Calculated properties

Q: What does RPA, on RPBE's structures give for the (0001) facet of hexagonal Mo<sub>2</sub>Ga<sub>2</sub>C (P6<sub>3</sub>/mmc, no. 194) (sites: 1)?
A: The adsorption energy of H in the RPA is -0.49 eV, the adsorption energy of N in the RPA is -0.60 eV and the adsorption energy of H less that of N in the RPA is 0.11 eV.

Q: What does r²SCAN give for the (150) facet of orthorhombic BiCuPtS<sub>2</sub> (Cmc2<sub>1</sub>, no. 36)?
A: The surface energy is 0.47 J/m2.

Task: estimate the r²SCAN+rVV10 result for monoclinic AgCr(SO<sub>4</sub>)<sub>2</sub> (C2/m, no. 12).
Answer: volume 12.1 Å³/atom

Task: estimate the a learned potential, quasi-harmonic to first order, on a structure that the potential relaxed and DFT didn't result for monoclinic Zn<sub>3</sub>Te<sub>2</sub>Se (Cc, no. 9).
Answer: mean linear thermal expansion at 300 K by a learned potential 7.3 10⁻⁶/K, mean linear thermal expansion from 300 to 1000 K by a learned potential 7.7 10⁻⁶/K, mean Grüneisen parameter at 300 K by a learned potential 0.83 and thermal pressure coefficient at 300 K by a learned potential 1.25 MPa/K